surface step HCOOH* + Cl* → HCOO* + HCl* on an Rh(211) slab carrying 5.6 preadsorbed Cl atoms per nm², cell cross-section 1.07 nm^2
functional: harmonic transition-state theory on RPBE//rev-vdW-DF2
remark: the saddle has no imaginary mode on a rigid slab
lg(k_f/s⁻¹) at 200 °C, site-normalised, unit coverages: 5.2
lg(k_f/s⁻¹) at 300 °C, site-normalised, unit coverages: 6.3
lg(k_f/s⁻¹) at 400 °C, site-normalised, unit coverages: 7.1
log10 of the reverse reaction rate per site in s⁻¹ at unit coverages and 300 °C: 11.3

the reaction Ru(CH2CHCHCH2)(PhEt)* → Ru(cyclo[C(CHCH3)CHCHCHCHCH])(CH2CHCHCH2)* + H* on Ru(10-11), PhEt: ethylbenzene
functional: harmonic transition-state theory on r2SCAN+rVV10//rev-vdW-DF2
remark: the same calculation in rev-vdW-DF2 missed its lab check on barriers; an adsorbate's ring lies on the surface, and has nearly left its metal
decadic logarithm of the forward rate coefficient in s⁻¹ at 200 °C: 7.6
decadic logarithm of the forward rate coefficient in s⁻¹ at 300 °C: 8.5
decadic logarithm of the forward rate coefficient in s⁻¹ at 400 °C: 9.1

H transfer from adsorbed CH3CH(CH2)NC(CH3)NCH(CH3)CH3 to the Ni/Si-terminated NiSi(010) surface (unit cell with b < a < c) to give CH3CH(CH2)NC(CH2)NCH(CH3)CH3* and H*
functional: harmonic transition-state theory on RPBE//rev-vdW-DF2
remark: may include a sideways shift of the top layer, which this method favours
decadic logarithm of the forward rate coefficient in s⁻¹ at 200 °C: 5.1
decadic logarithm of the forward rate coefficient in s⁻¹ at 300 °C: 6.4
decadic logarithm of the forward rate coefficient in s⁻¹ at 400 °C: 7.4

reaction TiCpCl3* → TiCpCl2* + Cl* on Si-terminated C54-TiSi2(111) precovered with 5.1 I per nm², cell cross-section 1.36 nm^2
functional: harmonic transition-state theory on optB88-vdW//rev-vdW-DF2
remark: the same calculation in rev-vdW-DF2 missed its lab check on clean surfaces' barriers; may be too fast, as any rise to the separated fragments isn't counted
decadic logarithm of the forward rate coefficient in s⁻¹ at 200 °C: 5.8
decadic logarithm of the forward rate coefficient in s⁻¹ at 300 °C: 6.8
decadic logarithm of the forward rate coefficient in s⁻¹ at 400 °C: 7.6

dissociation of adsorbed N2H4 into 2 adsorbed NH2 on Ir(111) at a F precoverage of 7.8 nm⁻², cell cross-section 1.03 nm^2
functional: harmonic transition-state theory on RPBE//rev-vdW-DF2
decadic logarithm of the forward rate coefficient in s⁻¹ at 200 °C: 7.0
decadic logarithm of the forward rate coefficient in s⁻¹ at 300 °C: 8.3
decadic logarithm of the forward rate coefficient in s⁻¹ at 400 °C: 9.1
log10 of the reverse reaction rate per site in s⁻¹ at unit coverages and 300 °C: 6.6

the reaction CCHCHCHC* → CHCHCHC* + C* on Al/Cu-terminated θ-CuAl2(101)
functional: harmonic transition-state theory on rev-vdW-DF2
remark: this method missed its lab check on barriers; the surface itself rearranges
decadic logarithm of the forward rate coefficient in s⁻¹ at 200 °C: 0.6
decadic logarithm of the forward rate coefficient in s⁻¹ at 300 °C: 2.8
decadic logarithm of the forward rate coefficient in s⁻¹ at 400 °C: 4.4
log10 of the reverse reaction rate per site in s⁻¹ at unit coverages and 300 °C: 7.1

F* + NH3* → HF* + NH2* on Al-terminated Ni2Al3(10-11)
functional: harmonic transition-state theory on RPBE//rev-vdW-DF2
remark: a lower minimum lies just before the saddle
lg(k_f/s⁻¹) at 200 °C, site-normalised, unit coverages: -3.3
lg(k_f/s⁻¹) at 300 °C, site-normalised, unit coverages: -0.6
lg(k_f/s⁻¹) at 400 °C, site-normalised, unit coverages: 1.3

the reaction SiFCH3* → SiCH3* + F* on Si-terminated ZrSi2(021) (axes c < a < b)
functional: harmonic transition-state theory on optB88-vdW//rev-vdW-DF2
remark: the same calculation in rev-vdW-DF2 missed its lab check on barriers; the barrier may be too low, as DFT didn't follow the whole path
decadic logarithm of the forward rate coefficient in s⁻¹ at 200 °C: 7.1
decadic logarithm of the forward rate coefficient in s⁻¹ at 300 °C: 8.0
decadic logarithm of the forward rate coefficient in s⁻¹ at 400 °C: 8.7
log10 of the reverse reaction rate per site in s⁻¹ at unit coverages and 300 °C: 6.0

SiH2I2* → SiH2I* + I* step on Si-terminated TaSi2(10-12) at a CH3O precoverage of 7.9 nm⁻², cell cross-section 1.53 nm^2
functional: harmonic transition-state theory on rev-vdW-DF2
remark: this method missed its lab check on clean surfaces' barriers; the surface itself rearranges; the layer rearranges into a lower form than its reference; an adsorbed state may be short-lived; it may split as it lands; the layer has a lower arrangement that the search missed; counts from the reactant's rearranged layer; the top may be too high, as its layer is in a higher form than the reactant's; the search may have missed a lower arrangement of the layer; may include a further rebuilding of the surface; the barrier may be far too high, as the top wasn't joined to the reactant; no saddle, as the path falls straight to the products; further bonds break past the saddle
decadic logarithm of the forward rate coefficient in s⁻¹ at 200 °C: -1.2
decadic logarithm of the forward rate coefficient in s⁻¹ at 300 °C: 1.0
decadic logarithm of the forward rate coefficient in s⁻¹ at 400 °C: 2.5

Al(CH3)2Cl(ads) → Al(CH3)Cl(ads) + CH3(ads) on Al3Ta(110) (Al termination, Al precoverage 17.2 nm⁻²), cell cross-section 1.4 nm^2
functional: harmonic transition-state theory on r2SCAN+rVV10//rev-vdW-DF2
remark: the same calculation in rev-vdW-DF2 missed its lab check on clean surfaces' barriers; may be too fast, as any rise to the separated fragments isn't counted
decadic logarithm of the forward rate coefficient in s⁻¹ at 200 °C: 8.8
decadic logarithm of the forward rate coefficient in s⁻¹ at 300 °C: 9.4
decadic logarithm of the forward rate coefficient in s⁻¹ at 400 °C: 9.7
reactive sticking coefficient at 300 °C (log10): -0.3

BHF2* → BF2* + H* on Pt(111)
functional: harmonic transition-state theory on rev-vdW-DF2
remark: this method missed its lab check on barriers; no saddle was found on the path
decadic logarithm of the forward rate coefficient in s⁻¹ at 200 °C: 13.0
decadic logarithm of the forward rate coefficient in s⁻¹ at 300 °C: 13.1
decadic logarithm of the forward rate coefficient in s⁻¹ at 400 °C: 13.1
log10 of the reverse reaction rate per site in s⁻¹ at unit coverages and 300 °C: 2.9
reactive sticking coefficient at 300 °C (log10): -0.8

the reaction HCOOH* → COOH* + H* on Mo(110) precovered with 5.3 I per nm², 1.12 nm² cell
functional: harmonic transition-state theory on RPBE//rev-vdW-DF2
remark: the barrier may be too high, as the path starts above the reactants' lowest state; the layer rearranges into a higher form than its reference, and a lower one may exist; the reactant is unbound in this method, so this means little
decadic logarithm of the forward rate coefficient in s⁻¹ at 200 °C: 12.0
decadic logarithm of the forward rate coefficient in s⁻¹ at 300 °C: 12.3
decadic logarithm of the forward rate coefficient in s⁻¹ at 400 °C: 12.5

the reaction H2O* + I* → HI* + OH* on Al-terminated D023-ZrAl3(110)
functional: harmonic transition-state theory on r2SCAN+rVV10//rev-vdW-DF2
remark: the same calculation in rev-vdW-DF2 missed its lab check on barriers
lg(k_f/s⁻¹) at 200 °C, site-normalised, unit coverages: 4.3
lg(k_f/s⁻¹) at 300 °C, site-normalised, unit coverages: 5.6
lg(k_f/s⁻¹) at 400 °C, site-normalised, unit coverages: 6.6
log10 of the reverse reaction rate per site in s⁻¹ at unit coverages and 300 °C: 10.0

loss of one H atom from adsorbed CoH(PF3)3 to the Co/Si-terminated CoSi2(110) surface, leaving Co(PF3)3* and H*
functional: harmonic transition-state theory on optB88-vdW//rev-vdW-DF2
remark: the same calculation in rev-vdW-DF2 missed its lab check on barriers
decadic logarithm of the forward rate coefficient in s⁻¹ at 200 °C: 10.9
decadic logarithm of the forward rate coefficient in s⁻¹ at 300 °C: 11.4
decadic logarithm of the forward rate coefficient in s⁻¹ at 400 °C: 11.8
log10 of the reverse reaction rate per site in s⁻¹ at unit coverages and 300 °C: 9.2

reaction Ni(CH2CHCH2)(Cp)* → Ni(CH2CHCH)(Cp)* + H* on Ni-terminated δ-Ni2Si(100) (axes b < a < c) precovered with 13.4 Si per nm², cell cross-section 1.05 nm^2
functional: harmonic transition-state theory on rev-vdW-DF2
remark: this method missed its lab check on clean surfaces' barriers; the surface itself rearranges; may be too fast, as any rise to the separated fragments isn't counted
decadic logarithm of the forward rate coefficient in s⁻¹ at 200 °C: -1.9
decadic logarithm of the forward rate coefficient in s⁻¹ at 300 °C: 0.8
decadic logarithm of the forward rate coefficient in s⁻¹ at 400 °C: 2.7
reactive sticking coefficient at 300 °C (log10): 0.0

the reaction NiCp(NO)* + O* → Ni(NO)* + cyclo[CH(O)CHCHCHCH]* on Ni(111)
functional: harmonic transition-state theory on rev-vdW-DF2
remark: this method missed its lab check on barriers; the barrier may be too low, as DFT didn't follow the whole path; only an estimate, as no saddle converged
lg(k_f/s⁻¹) at 200 °C, site-normalised, unit coverages: -8.7
lg(k_f/s⁻¹) at 300 °C, site-normalised, unit coverages: -4.9
lg(k_f/s⁻¹) at 400 °C, site-normalised, unit coverages: -2.2

reaction Ni(acac)2* → Ni(acac)* + acac* on Al/Ni-terminated NiAl(110) precovered with 7.3 CH3 per nm², 1.64 nm² cell, acac: acetylacetonate
functional: harmonic transition-state theory on optB88-vdW//rev-vdW-DF2
remark: the same calculation in rev-vdW-DF2 missed its lab check on clean surfaces' barriers; the layer rearranges into a higher form than its reference, and a lower one may exist; getting through the layer probably has a higher barrier; DFT didn't follow the whole path; may be too fast, as any rise to the separated fragments isn't counted
decadic logarithm of the forward rate coefficient in s⁻¹ at 200 °C: 9.9
decadic logarithm of the forward rate coefficient in s⁻¹ at 300 °C: 10.4
decadic logarithm of the forward rate coefficient in s⁻¹ at 400 °C: 10.7
log10 of the reactive uptake coefficient at 300 °C, excluding site blocking by the layer: 0.0

elementary step Si3H8* → SiH3SiHSiH3* + H* on the Si termination of tetragonal MoSi2(112) at 6.5 nm⁻² Br precoverage, cell cross-section 1.24 nm^2
functional: harmonic transition-state theory on rev-vdW-DF2
remark: this method missed its lab check on clean surfaces' barriers; the surface itself rearranges; the layer has a lower arrangement that the search missed; the layer rearranges into a higher form than its reference, and a lower one may exist
decadic logarithm of the forward rate coefficient in s⁻¹ at 200 °C: -1.3
decadic logarithm of the forward rate coefficient in s⁻¹ at 300 °C: 0.9
decadic logarithm of the forward rate coefficient in s⁻¹ at 400 °C: 2.5

reaction of adsorbed HI with adsorbed O to form adsorbed OH and adsorbed I on copper (111)
functional: harmonic transition-state theory on rev-vdW-DF2
remark: this method missed its lab check on barriers; probably too high; no saddle, as the path falls straight to the products
lg(k_f/s⁻¹) at 200 °C, site-normalised, unit coverages: 13.0
lg(k_f/s⁻¹) at 300 °C, site-normalised, unit coverages: 13.1
lg(k_f/s⁻¹) at 400 °C, site-normalised, unit coverages: 13.1

loss of one F atom from adsorbed PF3 to the Al/Ru-terminated RuAl(110) surface, leaving PF2* and F*
functional: harmonic transition-state theory on r2SCAN+rVV10//rev-vdW-DF2
remark: the same calculation in rev-vdW-DF2 missed its lab check on barriers; the slab's lower magnetic state isn't used
decadic logarithm of the forward rate coefficient in s⁻¹ at 200 °C: 5.9
decadic logarithm of the forward rate coefficient in s⁻¹ at 300 °C: 7.2
decadic logarithm of the forward rate coefficient in s⁻¹ at 400 °C: 8.1
log10 of the reverse reaction rate per site in s⁻¹ at unit coverages and 300 °C: 2.7
reactive sticking coefficient at 300 °C (log10): 0.0

the reaction AlH2(N(CH3)3)* → AlH2* + N(CH3)3* on Al/Cu-terminated η2-CuAl(001) (axes b < c < a)
functional: harmonic transition-state theory on r2SCAN+rVV10//rev-vdW-DF2
remark: the same calculation in rev-vdW-DF2 missed its lab check on barriers
decadic logarithm of the forward rate coefficient in s⁻¹ at 200 °C: 4.2
decadic logarithm of the forward rate coefficient in s⁻¹ at 300 °C: 5.9
decadic logarithm of the forward rate coefficient in s⁻¹ at 400 °C: 7.1
log10 of the reverse reaction rate per site in s⁻¹ at unit coverages and 300 °C: 5.5

the reaction Hf(CH3)(Cp)* → Hf(CH3)* + (Cp)* on Si-terminated HfSi(210) (axes b < c < a)
functional: harmonic transition-state theory on r2SCAN+rVV10//rev-vdW-DF2
remark: the same calculation in rev-vdW-DF2 missed its lab check on barriers; the saddle has no imaginary mode on a rigid slab; the barrier may be too low, as DFT didn't follow the whole path; a much lower path may exist; DFT didn't follow the whole path
decadic logarithm of the forward rate coefficient in s⁻¹ at 200 °C: -15.2
decadic logarithm of the forward rate coefficient in s⁻¹ at 300 °C: -10.4
decadic logarithm of the forward rate coefficient in s⁻¹ at 400 °C: -7.0
log10 of the reverse reaction rate per site in s⁻¹ at unit coverages and 300 °C: 4.8

Si(CH3)3(OC(CH3)(CHC(CH3)(O)))* → Si(CH3)2(OC(CH3)(CHC(CH3)(O)))* + CH3* on the Co(0001) surface
functional: harmonic transition-state theory on RPBE//rev-vdW-DF2
remark: DFT didn't follow the whole path; the reactant is unbound in this method, so this means little
decadic logarithm of the forward rate coefficient in s⁻¹ at 200 °C: -4.7
decadic logarithm of the forward rate coefficient in s⁻¹ at 300 °C: -1.8
decadic logarithm of the forward rate coefficient in s⁻¹ at 400 °C: 0.2

loss of one H atom from adsorbed Hf(NH3)I3 to the Hf/N-terminated HfN(100) surface, leaving Hf(NH2)I3* and H*
functional: harmonic transition-state theory on r2SCAN+rVV10//rev-vdW-DF2
remark: the same calculation in rev-vdW-DF2 missed its lab check on barriers; the barrier may be too low, as DFT didn't follow the whole path
decadic logarithm of the forward rate coefficient in s⁻¹ at 200 °C: 10.2
decadic logarithm of the forward rate coefficient in s⁻¹ at 300 °C: 10.5
decadic logarithm of the forward rate coefficient in s⁻¹ at 400 °C: 10.8
log10 of the reverse reaction rate per site in s⁻¹ at unit coverages and 300 °C: -7.4

the reaction SiH4* + I* → SiH3* + HI* on Si/Ti-terminated Ti5Si3(0001)
functional: harmonic transition-state theory on RPBE//rev-vdW-DF2
remark: the program warned about an electronic state; a much lower path may exist; the path's real top is probably higher; only an estimate, as no saddle converged
lg(k_f/s⁻¹) at 200 °C, site-normalised, unit coverages: -19.3
lg(k_f/s⁻¹) at 300 °C, site-normalised, unit coverages: -13.5
lg(k_f/s⁻¹) at 400 °C, site-normalised, unit coverages: -9.4
log10 of the reverse reaction rate per site in s⁻¹ at unit coverages and 300 °C: 5.7

reaction TaCp(CO)3* → Ta(CO)3* + (Cp)* on N-terminated ε-TaN(10-11)
functional: harmonic transition-state theory on rev-vdW-DF2
remark: this method missed its lab check on barriers
decadic logarithm of the forward rate coefficient in s⁻¹ at 200 °C: 11.2
decadic logarithm of the forward rate coefficient in s⁻¹ at 300 °C: 11.8
decadic logarithm of the forward rate coefficient in s⁻¹ at 400 °C: 12.2
log10 of the reverse reaction rate per site in s⁻¹ at unit coverages and 300 °C: 8.4

reaction AlCl* → Al* + Cl* on Al/Rh-terminated RhAl(110) precovered with 4.9 AlCl per nm², cell cross-section 1.01 nm^2
functional: harmonic transition-state theory on optB88-vdW//rev-vdW-DF2
remark: the same calculation in rev-vdW-DF2 missed its lab check on clean surfaces' barriers; the barrier may be too high, as the path starts above the reactants' lowest state
decadic logarithm of the forward rate coefficient in s⁻¹ at 200 °C: -7.2
decadic logarithm of the forward rate coefficient in s⁻¹ at 300 °C: -3.8
decadic logarithm of the forward rate coefficient in s⁻¹ at 400 °C: -1.5

surface reaction SiH2I2_ad → SiHI2_ad + H_ad on Si-terminated NbSi2(10-12) in the presence of 5.2 coadsorbed I per nm², cell cross-section 1.53 nm^2
functional: harmonic transition-state theory on rev-vdW-DF2
remark: this method missed its lab check on clean surfaces' barriers; the surface itself rearranges
decadic logarithm of the forward rate coefficient in s⁻¹ at 200 °C: 5.5
decadic logarithm of the forward rate coefficient in s⁻¹ at 300 °C: 6.7
decadic logarithm of the forward rate coefficient in s⁻¹ at 400 °C: 7.5
log10 of the reverse reaction rate per site in s⁻¹ at unit coverages and 300 °C: 5.3

reaction SiHCl3* → SiCl3* + H* on Si-terminated MnP-type RhSi(011) (axes b < a < c) precovered with 3.8 PF3 per nm², cell cross-section 1.58 nm^2
functional: harmonic transition-state theory on RPBE//rev-vdW-DF2
remark: may be too fast, as any rise to the separated fragments isn't counted; the reactant is unbound in this method, so this means little
decadic logarithm of the forward rate coefficient in s⁻¹ at 200 °C: -0.4
decadic logarithm of the forward rate coefficient in s⁻¹ at 300 °C: 1.6
decadic logarithm of the forward rate coefficient in s⁻¹ at 400 °C: 3.1

surface reaction MoI4* + SiH3* ⟶ MoI3* + SiH3I* on the Si-terminated Mo5Si3(110) slab
functional: harmonic transition-state theory on RPBE//rev-vdW-DF2
remark: only an estimate, as no saddle converged
lg(k_f/s⁻¹) at 200 °C, site-normalised, unit coverages: -1.5
lg(k_f/s⁻¹) at 300 °C, site-normalised, unit coverages: 0.9
lg(k_f/s⁻¹) at 400 °C, site-normalised, unit coverages: 2.6
log10 of the reverse reaction rate per site in s⁻¹ at unit coverages and 300 °C: -8.3

reaction H2* → 2 H* on Al-terminated γ-TiAl(110) precovered with 7.3 I per nm², cell cross-section 1.37 nm^2
functional: harmonic transition-state theory on rev-vdW-DF2
remark: this method missed its lab check on clean surfaces' barriers; the surface itself rearranges; the layer rearranges into a lower form than its reference; an adsorbed state may be short-lived; counts from the reactant's rearranged layer; the search may have missed a lower arrangement of the layer; may include a further rebuilding of the surface; the saddle is mainly another motion than the bond's breaking
decadic logarithm of the forward rate coefficient in s⁻¹ at 200 °C: 1.8
decadic logarithm of the forward rate coefficient in s⁻¹ at 300 °C: 3.3
decadic logarithm of the forward rate coefficient in s⁻¹ at 400 °C: 4.3
log10 of the reverse reaction rate per site in s⁻¹ at unit coverages and 300 °C: -9.9

HI* dissociation to H* + I* on I-precovered (6.9 nm⁻²) Si-terminated NiSi2(111), cell cross-section 1.15 nm^2
functional: harmonic transition-state theory on RPBE//rev-vdW-DF2
remark: an adsorbed state may be short-lived; the reactant is unbound in this method, so this means little
decadic logarithm of the forward rate coefficient in s⁻¹ at 200 °C: 4.4
decadic logarithm of the forward rate coefficient in s⁻¹ at 300 °C: 5.8
decadic logarithm of the forward rate coefficient in s⁻¹ at 400 °C: 6.8